Computed values

HSE06@PBE run on GaPSe4 (I-4), (100) surface, t_film = 6.0 Å finished: EA = 3.90 eV
GGA-PBEsol run on Zn3Na2Te4 (P-43m) finished: CBM effective mass = 0.09 mₑ
MACE-MPA-0 (machine-learned potential) run on BiSc2O4Cl (P4/mmm) finished: K_0 = 85 GPa
PET-OMat-S (machine-learned potential) run on Pt2Pd6SiGe7 (Cm) finished: polycrystalline shear wave velocity = 2.160 km/s, θ_D^el = 283.6 K